According to SevenNet-l3i5 (machine-learned potential), hexagonal molybdenum phosphide has a lowest optical phonon at the zone centre (negative if imaginary) of 331.8 cm⁻¹. According to GGA-PBE, rhombohedral MgZnO2 in #160 ((10-10) biaxial strain, ε = -2.25%) has a mean electron mass of 0.25 m_e. According to RPBE, Co2Si in Pnma (no spin) (remark: doubtful: it includes the strain energy of another functional's geometry) has an energy relative to the ferromagnetic start of 6.73 meV per Co atom. At the PET-OMat-S (machine-learned potential) level, trigonal LaCd2Ge2 in #164 shows a lowest optical phonon at the zone centre (negative if imaginary) of 56.39 cm⁻¹. According to PBE+D3, monoclinic MgCdCu2O4 in #6 (ordered, space group Pm, 46% unlike pairs) has a density of states within about 0.4 eV of the Fermi level of 0.542 states/eV per atom, a spin polarisation near the Fermi level of -26.91 % and a largest spin moment on one atom of 0.403 μB. At the GGA-PBE level, rhombohedral FeCu4 in #166 shows a net moment of 0.51 μB/atom. In the lab, Fe0.2Cu0.8 (alloy, fcc, Fm-3m) shows a saturation moment per atom of 0.61 μB (nanostructure, per Fe atom, extrapolated to 0 K, nanocrystalline metastable alloy, magnetization). At the GGA-PBE level, rock-salt YN in Fm-3m shows a calculated band gap of 0.21 eV. Measurements on it find a band gap of 1.5 eV. At the GGA-PBEsol level, fluorite hafnium dihydride (remark: doubtful: the average over energy may be far from the value at the Fermi level itself, and can even change the other way) shows a density of states within about 0.2 eV of the Fermi level of 0.401 states/eV per atom.